First-principles data

ferroelectric orthorhombic HfO2, pair made of a nitrogen-for-oxygen substitution and the hydrogen interstitial, charge +1, spin 1/2, on the O site with 3 Hf at a mean 2.10 Å, about C1 symmetry, nucleus: Hf with 6 O at 2.03 to 2.25 Å and 1 N at 2.22 Å, 2.22 Å from the atom with the most spin by PBEsol on HSE06 geometries (remark: this charge is never the stable one; the electron may be partly the host's own; the isotropic part lacks core polarization) => isotropic ¹⁷⁷Hf hyperfine coupling a -6.49 MHz, axial ¹⁷⁷Hf hyperfine coupling b (A∥ = a + 2b) 0.72 MHz